First-principles data

* amorphous InGaZnO_x (In/Ga/Zn molar ratio 2/1/3), O atom (bonded to 1 Ga and 2 Zn; 2.87 Å from the defect) at an O vacancy holding one H (charge +1; as H on metal; the missing O was bonded to 1 Ga and 2 Zn; nearest metals Ga at 1.8 Å, Zn at 1.9 Å, Zn at 2.1 Å, Zn at 2.9 Å and Ga at 3.3 Å): r2SCAN (remark: not checked against measurements; a learned potential made the glass; without the cell's charged background, about 0.2 eV higher per unit of positive charge; with the core hole its sign may differ) initial-state O 1s core-level binding energy shift relative to the O average in the defect-free film 0.18 eV, O 1s binding energy shift in the initial-state approximation, relative to the same atom without the defect 0.12 eV
* amorphous Ga-Zn oxide (Ga:Zn = 2:1), O atom (bonded to 2 Ga and 1 Zn; 3.58 Å from the defect) at interstitial H (charge +1; as a hydroxyl; nearest metals Ga at 2.3 Å, Zn at 2.6 Å, Zn at 2.6 Å, Ga at 3.0 Å and Zn at 3.3 Å): r2SCAN (remark: not checked against measurements; a learned potential made the glass; without the cell's charged background, about 0.2 eV higher per unit of positive charge; with the core hole its sign may differ) initial-state O 1s core-level binding energy shift relative to the O average in the defect-free film -0.21 eV, O 1s binding energy shift in the initial-state approximation, relative to the same atom without the defect 0.03 eV
* amorphous InGaZnO4 (cooled at 3 K/ps), O atom (bonded to 1 In, 1 Ga and 2 Zn; 2.13 Å from the defect) at interstitial H (charge -1; as a hydroxyl; nearest metals Ga at 2.4 Å, Ga at 2.4 Å, Zn at 2.6 Å, Ga at 3.2 Å and Ga at 3.3 Å): r2SCAN (remark: not checked against measurements; a learned potential made the glass; it may ionize in a larger cell; metals trap two of the electrons, and in HSE06 such forms are almost never as stable as charge +1; without the cell's charged background, about 0.2 eV higher per unit of positive charge; with the core hole its sign may differ) initial-state O 1s core-level binding energy shift relative to the O average in the defect-free film -0.13 eV, O 1s binding energy shift in the initial-state approximation, relative to the same atom without the defect 0.14 eV
* amorphous InGaZnO_x (In/Ga/Zn molar ratio 3/2/1), O atom (bonded to 1 In and 2 Ga; 2.69 Å from the defect) at an O vacancy holding one H (charge +1; as H on metal; the missing O was bonded to 2 In and 2 Ga; nearest metals Ga at 1.8 Å, Ga at 2.1 Å, In at 2.5 Å, In at 2.6 Å and In at 3.6 Å): r2SCAN (remark: not checked against measurements; a learned potential made the glass; without the cell's charged background, about 0.2 eV higher per unit of positive charge; with the core hole its sign may differ) initial-state O 1s core-level binding energy shift relative to the O average in the defect-free film 0.37 eV, O 1s binding energy shift in the initial-state approximation, relative to the same atom without the defect 0.11 eV
* amorphous In-Ga oxide (In:Ga = 2:1), O atom (bonded to 3 In and 1 Ga; 3.09 Å from the defect) at an O vacancy (charge 0; the missing O was bonded to 1 In and 2 Ga; nearest metals Ga at 1.5 Å, In at 2.1 Å, Ga at 2.1 Å, In at 3.0 Å and In at 3.5 Å): r2SCAN (remark: not checked against measurements; a learned potential made the glass; with the core hole its sign may differ) initial-state O 1s core-level binding energy shift relative to the O average in the defect-free film 0.27 eV, O 1s binding energy shift in the initial-state approximation, relative to the same atom without the defect -0.05 eV
* amorphous ternary oxide containing gallium and zinc in a mole ratio of 1 to 2, O atom (bonded to 4 Zn; 3.17 Å from the defect) at interstitial H (charge -1; as a hydroxyl; nearest metals Zn at 2.5 Å, Ga at 2.5 Å, Zn at 2.6 Å, Zn at 2.7 Å and Zn at 3.0 Å): r2SCAN (remark: not checked against measurements; a learned potential made the glass; metals trap two of the electrons, and in HSE06 such forms are almost never as stable as charge +1; includes a lasting rearrangement of the glass; without the cell's charged background, about 0.2 eV higher per unit of positive charge; with the core hole its sign may differ) initial-state O 1s core-level binding energy shift relative to the O average in the defect-free film 0.14 eV, O 1s binding energy shift in the initial-state approximation, relative to the same atom without the defect 0.29 eV
* amorphous InGaZnO_x (In/Ga/Zn molar ratio 2/1/2), O atom (bonded to 2 In and 1 Ga; 3.76 Å from the defect) at an O vacancy (charge 0; the missing O was bonded to 1 In, 1 Ga and 1 Zn; nearest metals Ga at 1.6 Å, In at 1.6 Å, Zn at 2.0 Å, In at 3.3 Å and Zn at 3.4 Å): r2SCAN (remark: not checked against measurements; a learned potential made the glass; with the core hole its sign may differ) initial-state O 1s core-level binding energy shift relative to the O average in the defect-free film 0.12 eV, O 1s binding energy shift in the initial-state approximation, relative to the same atom without the defect -0.22 eV
* amorphous InGaZnO_x (In/Ga/Zn molar ratio 3/1/1), O atom (bonded to 3 In and 1 Zn; 3.63 Å from the defect) at an O vacancy holding one H (charge -1; as H on metal; the missing O was bonded to 2 In and 2 Zn; nearest metals Zn at 1.8 Å, Zn at 1.9 Å, In at 2.1 Å, In at 2.6 Å and Zn at 3.7 Å): r2SCAN (remark: not checked against measurements; a learned potential made the glass; it may ionize in a larger cell; metals trap two of the electrons, and in HSE06 such forms are almost never as stable as charge +1; without the cell's charged background, about 0.2 eV higher per unit of positive charge; with the core hole its sign may differ) initial-state O 1s core-level binding energy shift relative to the O average in the defect-free film 0.45 eV, O 1s binding energy shift in the initial-state approximation, relative to the same atom without the defect 0.07 eV
* amorphous ternary oxide containing indium and zinc in a mole ratio of 2 to 1, O atom (bonded to 1 In and 2 Zn; to 3 In and 1 Zn without the defect; 3.70 Å from the defect) at an O vacancy (charge +2; the missing O was bonded to 1 In and 3 Zn; nearest metals Zn at 1.9 Å, Zn at 2.3 Å, Zn at 2.4 Å, In at 2.5 Å and In at 3.3 Å): r2SCAN (remark: not checked against measurements; a learned potential made the glass; without the cell's charged background, about 0.2 eV higher per unit of positive charge; with the core hole its sign may differ) initial-state O 1s core-level binding energy shift relative to the O average in the defect-free film 0.07 eV, O 1s binding energy shift in the initial-state approximation, relative to the same atom without the defect 0.46 eV
* amorphous ternary oxide containing gallium and zinc in a mole ratio of 5 to 1, O atom (bonded to 3 Ga; to 4 Ga without the defect; 2.95 Å from the defect) at an O vacancy (charge +2; the missing O was bonded to 3 Ga; nearest metals Ga at 2.3 Å, Ga at 2.3 Å, Ga at 2.9 Å, Ga at 3.0 Å and Zn at 3.3 Å): r2SCAN (remark: not checked against measurements; a learned potential made the glass; includes a lasting rearrangement of the glass; without the cell's charged background, about 0.2 eV higher per unit of positive charge; with the core hole its sign may differ) initial-state O 1s core-level binding energy shift relative to the O average in the defect-free film 0.39 eV, O 1s binding energy shift in the initial-state approximation, relative to the same atom without the defect 0.11 eV